DFT results

In2Al4P3As3 (space group P3m1) by PBEsol → electron effective mass 0.32 m_e
CuCdGaS₃ (space group Cm, #8) by r2SCAN → electron effective mass 0.14 m_e
Cd₂Be₃S₃Se₂ (space group R3m, #160) by PBEsol → electron effective mass 0.19 m_e
Na2YScSe2S2 (space group P2/m) by r2SCAN (remark: doubtful) → electron effective mass 0.65 m_e
Au₂SiSe₃ (space group Cc, #9) by PBEsol (remark: doubtful) → electron effective mass 0.44 m_e
La3AgO6 (space group P2/m) by rMS-RPBEl (remark: doubtful) → electron effective mass 1.51 m_e
MgCd₂HgS₂Se₂ (space group Pm, #6) by mBEEF → electron effective mass 0.16 m_e
K₄Ta₃NbO₁₂ (space group Im3̄m, #229) by vdW-DF2 → electron effective mass 0.44 m_e